First-principles data

PBEsol run on Cu: the Cu(111) surface with 2 Cu and 1 Si added, structure dcd416 finished: energy referenced to the starting point = -0.54 eV
DFT (PBEsol) run on PbPtS2 (space group P4bm) finished: E_f = -0.41 eV atom⁻¹
DFT (r2SCAN) run on Ti2Pt2In (space group P4/mbm) finished: V/N = 17.1 A^3/atom
DFT (r2SCAN) run on TaOF3 (space group Immm) finished: net magnetization = 0.00 μB per atom
DFT (r2SCAN) run on La₂O₄Zn (space group Cmce) finished: V/N = 14.0 A^3/atom
HSE06, with the vacuum from r2SCAN+rVV10 run on Bi₂Br₃Cl₃ (space group P3), (0001) slab finished: HSE06 ionization potential = 7.67 eV, electron affinity χ of the lowest-energy surface calculated with HSE06 = 3.45 eV
DFT (PBE) run on BIrLi (space group Fddd), (100) slab finished: E_vac − EF = 4.02 eV
DFT (r2SCAN) run on sodium hydrogen cyanamide (space group Pbcm) finished: E_f = -0.35 eV atom⁻¹